First-principles data

1. clean anatase TiO2(101) surface, surface Ti atom (bonded to 5 O, and to O of the adsorbate; 0.7 Å below the adsorbate-free surface's top heavy atom) beside intact adsorbed iPrOH, coverage 0.86 per nm²: r²SCAN on r²SCAN+rVV10 geometries atoms-in-molecules (AIM) charge on Ti in the ground state 2.31 e, Bader charge on Ti in the core-hole state, including the charge of the hole 2.10 e
2. gallium zinc oxide (amorphous, 1 Ga per 1 Zn), 12 O atoms (those within 4 Å of the defect) at an O vacancy (charge +2; the missing O was bonded to 4 Zn; nearest metals Zn at 2.3 Å, Zn at 2.5 Å, Zn at 2.7 Å, Zn at 2.7 Å and Ga at 3.3 Å): r2SCAN meta-GGA (remark: not checked against measurements; a learned potential made the glass; without the cell's charged background, about 0.2 eV higher per unit of positive charge) average initial-state O 1s core-level binding energy shift relative to the same atoms in the defect-free structure 0.25 eV
3. a shorted capacitor of wurtzite Al0.67Sc0.33N (0001) between Mo(110) electrodes, 8 cation planes thick, ordered alloy with zigzag chains of the rarer cation, bcc Mo strained to fit the film, abrupt single-domain model, with 1 N removed and 1 O added for each outermost cation at its top interface, polarized toward the top interface: RPBE on r²SCAN+rVV10 geometries (remark: not checked against measurements) E⊥ in the film (normal to the film plane, negative if opposing P) 0.2 MV/cm
4. In4AsP3 (space group P-43m, no. 215), iodine at the phosphorus position, an ordered alloy, in the growth that favours it most, with chemical potentials relative to the elements of -1.06 eV for I and -0.7 eV for P: r²SCAN+rVV10 with HSE06 band edges (remark: not converged with the cell's size; not checked against measurements) formation energy E_f of the defect with charge +2 for a Fermi level at the top of the valence band -0.28 eV, formation energy ΔEf with the Fermi level at the center of the bandgap 0.87 eV
5. OH-terminated amorphous SiO2 (4.1 OH nm⁻²), reaction O-H* + O-GeBr3* → (O)2GeBr2* + HBr (later ligand exchange; following O-H* + GeBr4 → O-GeBr3* + HBr; the grafted Ge is bonded to one O of the surface), 1.45 nm² cell: r²SCAN+rVV10 (remark: not checked against measurements; one patch of a glass that a learned potential made) reaction energy to the separated products 0.97 eV, ΔE to the adsorbed products (before desorption) 0.72 eV, volatile by-product desorption energy 0.25 eV
6. S adatom on the Sc-terminated ScSi(010) surface, axes c < a < b, 1.7 S atoms/nm², most stable site: r²SCAN+rVV10 on rescaled rev-vdW-DF2 geometries (remark: the same calculation in rev-vdW-DF2 missed its lab check on pure metals) ΔE_ads for H2S(g) + * → S* + H2(g) (negative if exothermic) -2.29 eV
7. amorphous 2:1:1 indium-gallium-zinc oxide, H atom (neighbours Ga at 1.61 Å (which has 5 O); nearest O at 2.53 and 2.60 Å) at interstitial H (charge -1; as H on metal; nearest metals Ga at 1.6 Å, In at 2.6 Å, Ga at 2.7 Å, Zn at 2.7 Å and Ga at 2.8 Å): HSE06 on r²SCAN geometries (remark: such values missed their lab check, which had only other elements; a learned potential made the glass; usually not the lowest form at this charge) ²H quadrupolar coupling constant (C_Q) 0.059 MHz, electric field gradient asymmetry parameter 0.10
8. indium zinc oxide (amorphous, 1 In per 3 Zn), O atom (bonded to 1 In and 3 Zn at 1.97 to 2.07 Å), defect-free, quenched sample 7: r2SCAN meta-GGA (remark: such values missed their lab check; a learned potential made the glass) oxygen-17 quadrupolar coupling C_Q -3.35 MHz, electric field gradient asymmetry parameter 0.45
9. cubic Sc2O3 (space group Ia-3, no. 206), complex formed by zirconium at the scandium position and zirconium at the scandium position, charge -2, on the Sc site with 6 O at 2.08 to 2.16 Å: r2SCAN meta-GGA net atomic charge from Bader analysis for one O atom 1.4 Å from the center of the defect -1.39 e, net atomic charge from Bader analysis for one O atom 2.6 Å from the center of the defect -1.39 e, net atomic charge from Bader analysis for one Sc atom 2.7 Å from the center of the defect 1.98 e, average partial charge from Bader analysis of 3 oxygen atoms 2.8 Å away from the defect center -1.38 e, average partial charge from Bader analysis of 2 oxygen atoms 2.9 Å away from the defect center -1.42 e, net atomic charge from Bader analysis for one Sc atom 2.9 Å from the center of the defect 1.91 e
10. Ge-doped InAlP2 (P4̅m2), 6.25% Ge_P, 1.4×10²¹ cm⁻³, ordered alloy, periodic array of neutral dopants, at the undoped r2SCAN lattice, no spin-orbit coupling: r2SCAN meta-GGA (remark: not checked against measurements; one dopant per cell can't show mixed charge states) number of free holes per dopant atom 1
11. substitutionally Ge-doped MgZnO2 (Pmc21, 6.25% of Zn sites, 1.3×10²¹ cm⁻³), ordered alloy, periodic array of neutral dopants, at the undoped r2SCAN lattice, site symmetry m, no spin-orbit coupling: TASK on r²SCAN geometries (remark: not checked against measurements; another form is close in energy, and other methods may prefer it) shift of the valence band maximum on doping, referenced to the host atomic cores 0.008 eV, spectral weight retained by the valence band edge 80 %, Ge contribution to the valence band maximum 0.0 %
12. a single Ti adatom at an A step (with a square microfacet) of Mg(0001): transition-state theory on PBEsol with r²SCAN+rVV10's prefactor (remark: the same calculation in r2SCAN+rVV10 missed its lab check on barriers; the adatom is metastable, as it's lower once it enters or rearranges the surface) per-path rate constant for interlayer hopping down the step at 25 °C 170 s⁻¹, per-path rate constant for interlayer hopping down the step at 100 °C 19000 s⁻¹, per-path rate constant for interlayer hopping down the step at 250 °C 4.2e+06 s⁻¹, per-path rate constant for interlayer hopping down the step at 400 °C 8.3e+07 s⁻¹
13. reaction in which water, assisted by HF, cleaves the Ge–F bond of [GeF4-F]⁻ in aqueous solution, 3 further explicit waters, etchant at 1 mol/L, associative path: ωB97M-V/C-PCM//B3LYP-D4 (remark: this method missed its lab check; the change with temperature is unreliable) log10(k_Eyring/s⁻¹) per bond at 80 °C with 1 mol/L etchant 3.2
14. bcc Mo Σ11 (332)[1-10] symmetric tilt grain boundary containing Au, one solute atom per 0.93 nm²: RPBE (remark: the same calculation in r2SCAN missed its lab check) E_seg,min (from a bulk Mo substitutional site, negative if bound) -1.25 eV
15. Cl/Si(100)-(2×1) (two Cl per dimer, one on each atom), one impact of a neutral 25 eV Kr atom, incident along the normal, aimed at a point 0.1 Å from the highest Si atom, on a line that passes 0.75 Å from Cl 1.9 Å above the top and 0.10 Å from Si at the top, slab at 0 K: PBEsol on r²SCAN geometries (remark: not checked against measurements; one trajectory, not a mean) energy of the relaxed post-impact slab and all outgoing species at rest, relative to the initial slab plus the isolated projectile 4.32 eV
16. AlCl3 on Al-terminated D0₂₃-ZrAl3(110): rev-vdW-DF2 (remark: this method missed its lab check on binding energies) free energy of adsorption with harmonic vibrational contributions at 200 °C and 10 Pa -0.96 eV, free energy of adsorption with harmonic vibrational contributions at 300 °C and 10 Pa -0.71 eV, free energy of adsorption with harmonic vibrational contributions at 400 °C and 10 Pa -0.47 eV
17. shorted capacitor of polar (Pca21) Hf0.5Zr0.5O2 (001) on Ti-ended TiN(111) and under Ta(110), 8 cation planes thick, ordered alloy, rock-salt TiN and bcc Ta strained to fit the film, abrupt single-domain model, polarization counted from cubic fluorite, polarized toward the top interface: RPBE on r²SCAN+rVV10 geometries (remark: not checked against measurements) E⊥ in the film (normal to the film plane, negative if opposing P) 3.7 MV/cm
18. w-AlN, complex formed by magnesium at the aluminum position and the hydrogen interstitial, charge +1, spin 1/2, about Cs symmetry, nucleus: Al with 4 N at 1.87 to 1.91 Å, 1.91 Å from the atom with the most spin: r²SCAN on HSE06 geometries (remark: the isotropic part lacks core polarization) isotropic ²⁷Al HFCC -22.3 MHz, b(²⁷Al) = (A∥ − A_iso)/2 1.21 MHz
19. amorphous 2:3:1 indium-gallium-zinc oxide, O atom (bonded to 2 Ga and 1 Zn at 1.83 to 1.96 Å), defect-free, quenched sample 3: HSE06 on r²SCAN geometries (remark: such values missed their lab check; a learned potential made the glass) oxygen-17 quadrupolar coupling C_Q 5.14 MHz
20. H-terminated Si0.5Ge0.5(100)-(2×1) with one H per dimer atom, etch step (*Si)Ge(OH)3 + H2O(g) + H2O(g) → *SiH + Ge(OH)4(g) + H2O(g) (H2O breaking the last Ge-Si back bond, with a second H2O as the proton's relay; once the site has reacted with 2 H2O), at the Ge that starts bonded to O at 1.78, O at 1.79, O at 1.80 and Si at 2.40 Å, whose 2.40 Å bond breaks, 1.22 nm² cell: HSE06-D3(BJ)//r²SCAN+rVV10 with a ωB97M-V cluster correction (remark: r2SCAN+rVV10 missed its lab check on barriers; one random arrangement of the alloy; the relay never takes the proton) intrinsic activation barrier (referenced to the adsorbed reactants) 2.09 eV, energy of the transition state with respect to the infinitely separated reactants 1.20 eV
21. HfO2 (space group Pca21, no. 29), complex formed by fluorine at the oxygen position and nitrogen at the oxygen position, charge +1, spin 1/2, on the O site with 3 Hf at a mean 2.10 Å and the O site with 3 Hf at a mean 2.10 Å, about C1 symmetry, nucleus: Hf with 1 N at 2.10 Å and 6 O at 2.13 to 2.22 Å, 2.1 Å from the atom with the most spin: PBEsol on HSE06 geometries (remark: the electron may be partly the host's own; the isotropic part lacks core polarization) isotropic hyperfine coupling constant of ¹⁷⁷Hf -20.2 MHz, ¹⁷⁷Hf anisotropic hyperfine parameter b (A∥ = a + 2b) 0.47 MHz
22. cyclo[CCHCHCHCH] adsorbed on Si-terminated PtSi(011) (axes b < a < c) precovered with 12.7 Pt per nm², 1.58 nm² cell: optB88-vdW//rev-vdW-DF2 (remark: the same calculation in rev-vdW-DF2 missed its lab check on clean surfaces; the surface itself rearranges; the layer rearranges into a lower form than its reference; an adsorbed state may be short-lived; the layer is metastable) formation energy w.r.t. CH4(g) + H2(g) 5.58 eV, ΔE_ads relative to the clean surface (positive = weaker adsorption) 0.29 eV
23. clean Rh(111) surface, Cl atom (bonded to In, and to Rh of the surface; one of 3 alike) of intact adsorbed InCl3, coverage 1.01 per nm²: PBEsol ΔSCF on r²SCAN+rVV10 geometries (remark: not checked against measurements; at best metastable, as a reacted form is lower) ΔBE(Cl 2p3/2) vs. Cl bonded to In in InCl3(g) (adsorbate-free surface work function Φ added) -2.94 eV
24. O diffusion along the Σ27 (115)[1-10] symmetric tilt grain boundary in fcc Cu: RPBE (remark: the same calculation in r2SCAN missed its lab check) relative energy of substitutional O, referenced to the most stable O state there 0.42 eV, energy of the O interstitial relative to the lowest-energy O configuration there 0.00 eV
25. bare Al(111) surface, ordered monolayer of the carboxylic acid C7HF5O2 (R-COOH → RCOO* + ½ H2, R = pentafluorophenyl), 3.63 molecules per nm², 2 per cell: rev-vdW-DF2 (remark: this kind of calculation missed its lab check) molecular layer thickness, taken as the vertical distance from the uncoated surface's top atom to the layer's top atom, H not counted 8.3 Å
26. wurtzite GaN with Sr on 16.7% of the cation sites and Ge on 16.7% of the cation sites, stress-free, one quasi-random Ga32Sr8Ge8N48 cell, uniform polarization reversal through the layered hexagonal structure: HSE06 on r²SCAN+rVV10 geometries theoretical band gap (at the transition state) 1.6 eV
27. polar orthorhombic HfO2 (space group Pca2_1) with 3.12% of the cations replaced by Al and 1.56% of the anions replaced by H, stress-free, one quasi-random Hf31AlO63H cell, single domain, axis 1 the long one and 3 along the polarization as counted from fluorite: DFT-LDA (remark: not checked against measurements) d33 -2.9 pm/V, d31 -1.6 pm/V, d32 -1.8 pm/V, d15 -1.9 pm/V, d24 7.5 pm/V, substrate-clamped piezoelectric response d33,f along c -4.07 pm/V
28. AlH(CH3) on Al/Sc-terminated Al3Sc(111) with 4.3 preadsorbed N(CH3)2 per nm², 1.16 nm² cell: r²SCAN+rVV10//rev-vdW-DF2 (remark: the same calculation in rev-vdW-DF2 missed its lab check on clean surfaces; the layer rearranges into a higher form than its reference, and a lower one may exist) E_f relative to Al(s) and CH4(g) -0.42 eV
29. fluorinated bixbyite Y2O3(111), with 3.1 bridging F per nm², surface O atom (bonded to H and 3 Y; 0.5 Å below the adsorbate-free surface's top heavy atom) beside reacted HCOOH (split into CHO2 (on Y) and H (on O)), coverage 0.52 per nm²: r²SCAN+rVV10 (remark: other products may be lower) O–H bond length 0.96 Å, minimum bond distance r_min(O–Y) 2.34 Å, length of the longest oxygen–yttrium bond 2.45 Å
30. amorphous 1:3:2 indium-gallium-zinc oxide, O atom (bonded to 2 Ga and 1 Zn; 3.33 Å from the defect) at an O vacancy holding one H (charge -1; as H on metal; the missing O was bonded to 2 Ga and 1 Zn; nearest metals Ga at 1.5 Å, Ga at 1.7 Å, Zn at 2.3 Å, Ga at 3.2 Å and Ga at 3.3 Å): r2SCAN meta-GGA (remark: such values missed their lab check; a learned potential made the glass; metals trap two of the electrons, and in HSE06 such forms are almost never as stable as charge +1) oxygen-17 quadrupolar coupling C_Q 4.42 MHz, electric field gradient asymmetry parameter 0.31
31. extra H atom at an interstitial site near the amorphous Y2O3/amorphous SiO2 interface, 3.7 Å into the amorphous Y2O3 from interface 1, bonded to 1 O at charge +1, bonded to 3 Y at charge -1, Fermi level at the VBM of amorphous Y2O3, against H2 molecules: HISS (remark: one site in one model; its depth differs with its charge; not checked against measurements) defect formation energy in charge state +1 -3.24 eV
32. indium gallium oxide (amorphous, 1 In per 2 Ga), Ga atom (neighbours O at 1.86, 1.91, 1.98, 2.00 and 2.14 Å; nearest metal Ga at 2.81 Å; 3.72 Å from the defect) at an O vacancy (charge +2; the missing O was bonded to 1 In and 2 Ga; nearest metals Ga at 1.8 Å, In at 2.1 Å, Ga at 2.6 Å, Ga at 3.2 Å and In at 3.3 Å): r²SCAN ΔSCF (remark: not checked against measurements; a learned potential made the glass; includes a lasting rearrangement of the glass; without the cell's charged background, about 0.2 eV higher per unit of positive charge) XPS chemical shift ΔEb of the Ga 2p level relative to its mean in the defect-free film 0.68 eV